Task: estimate the LDA result for O substituting for N (site 3 of 3) in YSc5N6 (P-3m1) (16.7% O).
Answer: density of electronic states g(E) within roughly 0.4 eV on either side of the Fermi level 0.149 states/eV per atom

Task: estimate the LDA result for a neutral Si monovacancy (V_Si) (next to 4 Sn) in trigonal SnGeSi (P3m1) (24 atoms/cell).
Answer: density of electronic states g(E) within roughly 0.4 eV on either side of the Fermi level 0.208 states/eV per atom

Q: What does PBEsol give for a neutral Ti-on-Zr antisite defect (Ti_Zr) in orthorhombic ZrTiNbN3 (Imm2) (30 atoms/cell)?
A: The density of electronic states g(E) within roughly 0.4 eV on either side of the Fermi level is 0.411 states/eV per atom.

Q: What does PBE+D3(BJ) give for a neutral Nb monovacancy (V_Nb) in hexagonal NbTiS4 (P-6m2) (24 atoms/cell)?
A: The density of electronic states g(E) within roughly 0.4 eV on either side of the Fermi level is 0.495 states/eV per atom.

Q: What does PBE give for Ni substituting for Cu in lautite (CuAsS) (Pnma) (1 in 8)?
A: The density of electronic states g(E) within roughly 0.4 eV on either side of the Fermi level is 0.190 states/eV per atom.

Q: What does PBE give for a neutral Ti-on-vanadium antisite defect (Ti_V) (6-fold site) in monoclinic TiV3O8 (Cm) (36 atoms/cell)?
A: The density of electronic states g(E) within roughly 0.4 eV on either side of the Fermi level is 0.371 states/eV per atom, the spin polarization P close to the Fermi level is 87.19 %, the total spin moment ms of the cell is 8 Bohr magnetons and the maximum spin magnetic moment on a single atom is 0.984 Bohr magnetons.

Task: estimate the r²SCAN result for orthorhombic MgHfB4 (Pmmm).
Answer: density of electronic states g(E) within roughly 0.4 eV on either side of the Fermi level 0.201 states/eV per atom

Q: What does LDA give for a neutral Ge-on-Nb antisite in NbGe2 (P3212) (27-atom cell) (remark: doubtful: the average over energy may be far from the value at the Fermi level itself, and can even change the other way)?
A: The density of electronic states g(E) within roughly 0.4 eV on either side of the Fermi level is 0.362 states/eV per atom.

Q: What does PBEsol give for a B-for-C substitution (B_C) (site 2 of 3) in rhombohedral Zr2W2C3 (R3m) (sublattice concentration 1/12)?
A: The density of electronic states g(E) within roughly 0.4 eV on either side of the Fermi level is 0.363 states/eV per atom.

Task: estimate the AM05 result for a Sb-for-Si substitution (Sb_Si) in FeB-type TiSi (Pnma) (12.5% Sb doping).
Answer: density of electronic states g(E) within roughly 0.4 eV on either side of the Fermi level 0.457 states/eV per atom

Task: estimate the RPBE result for Pd2Ga9Pb (P4/m) (far pair).
Answer: density of electronic states g(E) within roughly 0.4 eV on either side of the Fermi level 0.297 states/eV per atom

Task: estimate the LDA result for an As-for-Se substitution (As_Se) in hexagonal WNbS2Se2 (P-6m2) (12.5% As doping).
Answer: density of electronic states g(E) within roughly 0.4 eV on either side of the Fermi level 0.429 states/eV per atom

Q: What does PBEsol give for B2 TiCo (Pm-3m)?
A: The density of electronic states g(E) within roughly 0.4 eV on either side of the Fermi level is 1.030 states/eV per atom, the spin polarization P close to the Fermi level is 21.09 % and the maximum spin magnetic moment on a single atom is 0.840 Bohr magnetons.

Q: What does LDA give for a Zn-for-Al substitution (Zn_Al) in Ta3AlC2 MAX phase (25% Zn doping)?
A: The density of electronic states g(E) within roughly 0.4 eV on either side of the Fermi level is 0.288 states/eV per atom.

Task: estimate the PBE result for tetragonal Ni2B (I4/mcm).
Answer: density of electronic states g(E) within roughly 0.4 eV on either side of the Fermi level 0.623 states/eV per atom

Q: What does rSCAN give for a neutral Mg vacancy (next to 2 P and 2 Se) in Mg4P2Se (P4/mmm) (28-atom cell)?
A: The density of electronic states g(E) within roughly 0.4 eV on either side of the Fermi level is 0.422 states/eV per atom.

Q: What does PBEsol give for InGaAl2Sb4 (P222)?
A: The density of electronic states g(E) within roughly 0.4 eV on either side of the Fermi level is 0.377 states/eV per atom.

Q: What does revTPSS give for a neutral C monovacancy (V_C) (next to 4 Hf and 2 Zr) in orthorhombic Hf3ZrC3N (Pmmm) (32 atoms/cell)?
A: The density of electronic states g(E) within roughly 0.4 eV on either side of the Fermi level is 0.192 states/eV per atom.

Task: estimate the PBE result for trigonal ordered Sn0.125Si0.375Ge0.5 (P3m1).
Answer: density of electronic states g(E) within roughly 0.4 eV on either side of the Fermi level 0.092 states/eV per atom

Task: estimate the WC result for RuOs (C2/m).
Answer: density of electronic states g(E) within roughly 0.4 eV on either side of the Fermi level 0.726 states/eV per atom

Q: What does PBE give for a neutral P monovacancy (V_P) in tetragonal CaFe2PAs (I4mm) (25 atoms/cell) (remark: doubtful)?
A: The density of electronic states g(E) within roughly 0.4 eV on either side of the Fermi level is 0.690 states/eV per atom, the spin polarization P close to the Fermi level is -9.82 %, the total spin moment ms of the cell is 4.974 Bohr magnetons and the maximum spin magnetic moment on a single atom is 1.827 Bohr magnetons.

Q: What does rev-vdW-DF2 give for trigonal HfTiCN (P3m1)?
A: The density of electronic states g(E) within roughly 0.4 eV on either side of the Fermi level is 0.365 states/eV per atom.

Task: estimate the optB88-vdW result for a neutral Nb monovacancy (V_Nb) in trigonal NbMoSSe3 (P3m1) (24 atoms/cell).
Answer: density of electronic states g(E) within roughly 0.4 eV on either side of the Fermi level 0.250 states/eV per atom

Q: What does GFN1-xTB (tight binding) give for B substituting for C in Si3C (Pmn21) (1 in 8)?
A: The density of electronic states g(E) within roughly 0.4 eV on either side of the Fermi level is 0.164 states/eV per atom.